DFT results

| crystal | symmetry | case | method | remark | result |
|---|---|---|---|---|---|
| amorphous Ga-Zn-O with Ga:Zn = 5:1 | - | Ga atom (bonded to 4 O; 3.66 Å from the defect) at an O vacancy (charge 0; the missing O was bonded to 3 Ga; nearest metals Ga at 1.6 Å, Ga at 1.6 Å, Ga at 2.3 Å, Ga at 3.3 Å and Ga at 3.7 Å) | r²SCAN | such values missed their lab check; a learned potential made the glass; the sign means little, as η is near 1 | C_Q (e²qQ/h) of ⁷¹Ga -16.1 MHz; EFG asymmetry parameter η 0.96 |
| Si2CN4 | Aea2 | interstitial As | r2SCAN with HSE06 band edges | a lower state may be missing | zero-phonon line for hole capture in charge state -1 2.95 eV; Franck–Condon shift for hole capture at charge -1 1.09 eV; mean phonon energy Eph for capture of a hole by the -1 charge state 85 meV; classical activation barrier to radiationless hole capture at a centre of charge -1 0.79 eV; emission bandwidth at 300 K for hole capture by a center of charge -1 0.74 eV |
| Rh | Fm-3m | Pt_Rh defect | PBEsol + defect scattering theory | spin-orbit coupling would change it | residual resistivity increase per at.% of defects, dilute limit 0.165 μΩ cm per at.% |
| Au | Fm-3m | unsupported nanowire of diameter 0.99 nm with its axis along [111], made, 31-atom repeat unit | r²SCAN | this method missed its lab check on elements' work functions | Φ 4.82 eV |
| surface reaction C5* (ring) → CCCCC* on Mo(110) | - | ring-C5: a ring of bare carbon atoms | optB88-vdW//rev-vdW-DF2 | not checked against measurements | reaction energy for separately adsorbed reactants and products -1.29 eV |
| Al(C2H5)F2 on the Al/Ni-terminated (110) surface of NiAl | - | - | RPBE//rev-vdW-DF2 | the same calculation in rev-vdW-DF2 missed its lab check on binding energies | harmonic Gibbs free energy of adsorption at 10 Pa and 200 °C 0.42 eV; harmonic Gibbs free energy of adsorption at 10 Pa and 300 °C 0.70 eV; harmonic Gibbs free energy of adsorption at 10 Pa and 400 °C 0.97 eV |
| AlMe3 adsorbed on AlN(10-10), with one OH on each top Al and one H on each top N | - | 1.08 intact molecules per nm² | HSE06-D3//r2SCAN+rVV10 | not checked against measurements; counts from the monomer, though the vapour can be largely dimers; the surface is metastable, as it has a lower form | adsorption energy, defined as E(adsorbate/surface) − E(surface) − E(free adsorbate) -1.50 eV |
| amorphous fluorinated silicon oxide (SiOF) with 7 at.% fluorine (simulation cell Si36F8O68) | - | reaction Si-F + NH3 → Si-NH2 + HF of one molecule with one Si-F bond, at one 1.58 Å bond picked for a low transition state, with the attacked Si bonded to F at 1.58, O at 1.60, O at 1.61 and O at 1.62 Å, and the leaving F to Si at 1.58 Å, the 1st of 2 such, at the transition state | r2SCAN+rVV10 | the glass is a bond-switching model; other bonds change too; the highest of 2 saddles | separation between the Si under attack and the departing F 2.86 Å; d(Si–N) between the attacked atom and the N from the molecule 1.79 Å; internuclear distance r from the transferred H to the N of the attacking molecule 1.18 Å; distance between the leaving F and the transferred H 1.27 Å |